Calculated properties

Sr2Ag(PO4)2 [C2/m] by DFT-r2SCAN -> Ag root mean square displacement (1D RMSD) at 0 K 0.039 Å, Sr root mean square displacement (1D RMSD) at 0 K 0.042 Å, P root mean square displacement (1D RMSD) at 0 K 0.043 Å, O root mean square displacement (1D RMSD) at 0 K 0.061 Å
Sr3CoRuO6 [C2/c] by r2SCAN+U -> Sr root mean square displacement (1D RMSD) at 0 K 0.038 Å, Co root mean square displacement (1D RMSD) at 0 K 0.044 Å, Ru root mean square displacement (1D RMSD) at 0 K 0.030 Å, O root mean square displacement (1D RMSD) at 0 K 0.058 Å